{"compound": "MnTcO3", "space_group": "#2", "method": "r2SCAN+U", "largest local moment [μB]": 4.06, "volume magnetization μ0M [T]": 0.00, "energy gain of the FM state over the most stable alternative spin configuration [meV per magnetic atom]": -106.3}
{"compound": "AcSCl", "space_group": "#129", "method": "HSE06", "computed VBM–CBM gap [eV]": 4.1}